First-principles data

According to r2SCAN ΔSCF, a Zn atom (neighbours O at 1.91, 1.92, 2.00 and 2.03 Å; nearest metal Ga at 2.77 Å; 3.78 Å from the defect) at interstitial H (charge +1; as a hydroxyl; nearest metals Ga at 2.3 Å, In at 2.7 Å, In at 2.7 Å, In at 2.9 Å and In at 2.9 Å) in amorphous In-Ga-Zn oxide (In:Ga:Zn = 3:1:2) (remark: not checked against measurements; a learned potential made the glass; includes a lasting rearrangement of the glass; without the cell's charged background, about 0.2 eV higher per unit of positive charge) has a Zn 2p XPS binding energy shift vs. the mean over Zn atoms in the defect-free film of -0.04 eV. According to rev-vdW-DF2, an ordered monolayer of the carboxylic acid C13H10O2 (R-COOH → RCOO* + ½ H2, R = biphenyl-4-yl) on bare Ir(111) (5.24 molecules per nm², 2 per cell) (remark: this kind of calculation missed its lab check; such changes were mostly too negative) has an overlayer-induced change in work function ΔW of -2.51 eV. According to r2SCAN on r2SCAN+rVV10 geometries, a C atom (in C5HF6O2; bonded to 3 F and C; C-F 1.32 to 1.39 Å, C-C 1.55 Å) of reacted hexafluoroacetylacetone (enol) (split into C5HF6O2 (on Hf) and H (on O)) on fluorinated monoclinic HfO₂(001) with 7.6 × 10¹⁴ bridging F atoms/cm² (adsorbate coverage of 0.95 per nm²) (remark: one of several forms of this termination; the surface is metastable, as it has a lower form; other products may be lower) has a Bader effective charge of carbon in the ground state of 1.84 e. According to binary-encounter-Bethe (BEB) theory on G0W0 levels//ωB97X-D3(BJ), gaseous Ti(NH2)4 (name: tetraamidotitanium) (remark: not checked against measurements) has a Maxwellian electron-impact ionization rate coefficient at T_e = 2 eV of 6.7e-16 m³/s, a Maxwellian electron-impact ionization rate coefficient at T_e = 3 eV of 4.6e-15 m³/s, a Maxwellian electron-impact ionization rate coefficient at T_e = 5 eV of 2.6e-14 m³/s and a Maxwellian electron-impact ionization rate coefficient at T_e = 10 eV of 1.2e-13 m³/s.